First-principles data

Compound; Symmetry; Functional; Main peak of electron energy loss by TDDFT [eV]
Li2S; Fm-3m; time-dependent LDA; 17.3